First-principles data

With PBEsol on HSE06 geometries, we obtain for interstitial H (charge +1; 3.4 Å into the amorphous SiO2 from the interface at the N face (000-1) of GaN; nearest its centre are H at 0.0 Å, O at 1.0 Å and Si at 2.3 Å) in a stack of SiO$_{2}$/GaN (polar faces) (remark: atoms' shifts narrowly missed their lab check; one small model of the interface) an initial-state Si 2p binding-energy shift caused by the defect (one atom 3.8 Å from the defect's centre) of 0.53 eV and an initial-state O 1s binding-energy shift caused by the defect (one atom 3.8 Å from the defect's centre) of 0.51 eV. Calculations on an O vacancy (charge +2; 3.2 Å into the amorphous SiO2 from the interface; nearest its centre are O at 2.5 Å, Si at 2.8 Å and O at 3.0 Å) in a stack of amorphous InGaZnO$_{4}$ capped with amorphous SiO$_{2}$ with PBEsol on HSE06 geometries (remark: atoms' shifts narrowly missed their lab check; one small model of the interface; includes a wider rearrangement of the stack; atoms move off their sites) yield an initial-state Si 2p binding-energy shift caused by the defect (one atom 3.8 Å from the defect's centre) of 0.90 eV, an initial-state O 1s binding-energy shift caused by the defect (one atom 3.8 Å from the defect's centre, the lower in value of 2 sorts there) of 1.01 eV, an initial-state O 1s binding-energy shift caused by the defect (one atom 3.8 Å from the defect's centre, the higher in value of 2 sorts there) of 1.13 eV, an initial-state Si 2p binding-energy shift caused by the defect (one atom 3.9 Å from the defect's centre) of 1.48 eV and an initial-state O 1s binding-energy shift caused by the defect (one atom 4.0 Å from the defect's centre) of 0.55 eV. With PBEsol on HSE06 geometries, we obtain for a Si dangling bond (backed by three Si, a model of the Pb1 centre) with added SH (charge 0; 0.4 Å into the Si from the interface; nearest its centre are S at 0.8 Å, H at 1.2 Å and Si at 1.5 Å) in a stack of Si$_{4}$O$_{5}$N$_{2}$/Si(001) (remark: atoms' shifts narrowly missed their lab check; one small model of the interface) an initial-state Si 2p binding-energy shift caused by the defect (one atom 1.5 Å from the defect's centre) of 0.39 eV, an initial-state Si 2p binding-energy shift caused by the defect (one atom 2.5 Å from the defect's centre) of -0.07 eV, an initial-state O 1s binding-energy shift caused by the defect (one atom 2.6 Å from the defect's centre) of 0.00 eV, an initial-state Si 2p binding-energy shift caused by the defect (one atom 3.0 Å from the defect's centre) of 0.01 eV, an initial-state O 1s binding-energy shift caused by the defect (one atom 3.1 Å from the defect's centre) of -0.03 eV and an initial-state Si 2p binding-energy shift caused by the defect (one atom 3.2 Å from the defect's centre) of 0.03 eV. With PBEsol on HSE06 geometries, we obtain for interstitial C (charge +1; spin moment 1 μB; 1.1 Å into the amorphous SiO2 from the interface; nearest its centre are C at 0.0 Å, O at 1.1 Å and C at 1.3 Å) in a stack of SiO2 on 4H-SiC(1-100) (remark: atoms' shifts narrowly missed their lab check; one small model of the interface; includes a wider rearrangement of the stack; atoms move off their sites) an initial-state Si 2p binding-energy shift caused by the defect (one atom 2.9 Å from the defect's centre) of 1.10 eV, an initial-state O 1s binding-energy shift caused by the defect (one atom 3.1 Å from the defect's centre) of 0.60 eV, an initial-state C 1s binding-energy shift caused by the defect (one atom 3.2 Å from the defect's centre) of 0.62 eV, an initial-state C 1s binding-energy shift caused by the defect (one atom 3.4 Å from the defect's centre) of 0.64 eV, an initial-state Si 2p binding-energy shift caused by the defect (one atom 3.4 Å from the defect's centre) of 0.65 eV and an initial-state C 1s binding-energy shift caused by the defect (one atom 3.5 Å from the defect's centre) of 0.45 eV.